PBEsol gives Ge on the Al site (Ge<sub>Al</sub>) (11-fold site) in δ-Al<sub>3</sub>Pd<sub>2</sub> (P-3m1) (1/27 substitution) a near-Fermi-level density of states (DOS, window half-width ≈ 0.4 eV) of 0.240 states/eV per atom.